Calculated properties

With SOGGA11-X, we obtain for MgZnSe2 (R3m) (+1.5% biaxial strain in the (0001) plane) a calculated lowest direct band-gap energy E$_{dir}$ of 4.360 eV.
Calculations on Ge$_2$Sn$_4$SiC (Amm2) (-0.8% [100] uniaxial strain) with r²SCAN yield a maximum first-shell Ge–neighbour separation r$_{max}$ of 2.073 Å and a mean transverse normal strain of 0.223 %.
As measured, KCl (Fm-3m) has a band gap of 8.5 eV (NaCl structure, approximate value). With GW (G0W0@PBE), we obtain for rock-salt KCl (Fm-3m) a calculated energy gap of 8.23 eV.
With SOGGA, we obtain for Au$_2$InSi$_3$ (P$\bar{4}$m2) a D(E) averaged from about 0.2 eV below to about 0.2 eV above E$_F$ of 0.364 states/eV per atom.
Calculations on HfSn2S4Se2 (Cm) (+2.4% biaxial strain in the (001) plane) with r2SCAN+D3(BJ) yield a maximum first-shell S–neighbour separation r$_{max}$ of 2.726 Å and an out-of-plane strain normal to (001) of -1.744 %.
With SevenNet-0 (machine-learned potential), we obtain for BaLaScHfO6 (R3) a stiffness matrix element C44 of 39.98 GPa, a Γ-point frequency of the computational cell's topmost phonon branch of 619.4 cm-1, a VRH Poisson's ratio of 0.329, a longitudinal wave velocity of the polycrystalline aggregate of 5.224 km s⁻¹, a polycrystalline transverse sound velocity of 2.639 km s⁻¹ and a Debye temperature from elastic constants of 353.3 K.
Calculations on VMoN (Imma) with GAM yield an E$_f$ of -0.15 eV atom⁻¹.
Calculations on Zr$_3$BN (R32) with SevenNet-0 (machine-learned potential) yield a Voigt–Reuss–Hill shear modulus of 53.34 GPa, an E$_{VRH}$ of 142.7 GPa, a stiffness matrix element C11 of 212.6 GPa, a stiffness matrix element C12 of 117.7 GPa, a stiffness matrix element C13 of 109.6 GPa and a stiffness matrix element C33 of 215.6 GPa.
With MACE-MPA-0 (machine-learned potential), we obtain for LaNi$_3$Rh$_2$ (Cmmm) a mean atomic volume of 15.9 A^3/atom.
With TASK, we obtain for B3N2P (R32) a calculated lowest direct band-gap energy E$_{dir}$ of 2.940 eV.
Calculations on NbNiGe (I4/mmm) with LDA (VWN) yield a D(E) averaged from about 0.2 eV below to about 0.2 eV above E$_F$ of 0.707 states/eV per atom.
Calculations on Ti3Cu4Si2 (P-62m) with HSE06 yield a mean atomic volume of 13.6 A^3/atom.
With LAK, we obtain for BaCrNiAs$_2$ (I$\bar{4}$m2) (remark: doubtful) a net spin moment of 0.40 μ_B/atom.
With MACE-MPA-0 (machine-learned potential), we obtain for W$_5$MoN$_6$ (P$\bar{6}$m2) a mean atomic volume of 9.9 A^3/atom.
With PBEsol on HSE06 bands + SOC, we obtain for NaSnAs (P6$_3$mc) an electron mobility (directional average, 300 K) of 249.1 cm² V⁻¹ s⁻¹, an electron mobility (∥ c, 300 K) of 169.8 cm² V⁻¹ s⁻¹, an orientation-averaged mobility of holes at 300 K of 86.18 cm² V⁻¹ s⁻¹, a hole mobility perpendicular to the c axis at 300 K of 19.04 cm² V⁻¹ s⁻¹ and a mobility of holes in the c direction at 300 K of 220.4 cm² V⁻¹ s⁻¹.
With PBEsol, we obtain for LaPt$_2$AgSi$_2$ (P$\bar{3}$m1) a D(E) averaged from about 0.2 eV below to about 0.2 eV above E$_F$ of 0.549 states/eV per atom, a Voigt–Reuss–Hill shear modulus of 42.11 GPa, an E$_{VRH}$ of 114.6 GPa, a stiffness matrix element C11 of 228.6 GPa, a stiffness matrix element C12 of 121.5 GPa and a stiffness matrix element C13 of 102.3 GPa.
Calculations on VFe$_2$Ni (P4/mmm) (under an applied pressure of 2.5 GPa) with PBEsol (remark: doubtful) yield a net spin moment of 0.60 μ_B/atom.
Calculations on Sc$_3$VN$_4$ (Cmmm) with AM05 yield a net spin moment of 0.10 μ_B/atom.
With SevenNet-l3i5 (machine-learned potential), we obtain for LiMgAuSe$_2$ (Pccm) a lowest q = 0 optical phonon frequency ν$_{opt}$ (minus sign if imaginary) of 16.38 cm-1.
Calculations on VPdS$_2$ (R$\bar{3}$m) with SOGGA yield a D(E) averaged from about 0.2 eV below to about 0.2 eV above E$_F$ of 0.327 states/eV per atom and a mean Fermi speed of 4.468 10⁵ m/s.
Calculations on Ba$_3$Be$_3$As$_2$PH$_3$ (R3) with evGW0@r2SCAN yield a calculated energy gap of 2.36 eV.
Calculations on YTiAl (P4/nmm) with r²SCAN yield an E$_f$ of -0.26 eV atom⁻¹.
Calculations on Ruddlesden-Popper K$_3$Zn$_2$F$_7$ with PET-MAD-S 1.6 (machine-learned potential) yield an E$_f$ of -2.89 eV atom⁻¹.
With PBEsol, we obtain for CsAgBr$_2$ (R$\bar{3}$m) a stiffness matrix element C11 of 27.48 GPa, a stiffness matrix element C12 of 29.53 GPa, a stiffness matrix element C13 of 22.23 GPa, a stiffness matrix element C33 of 40.26 GPa and a stiffness matrix element C44 of 11.42 GPa.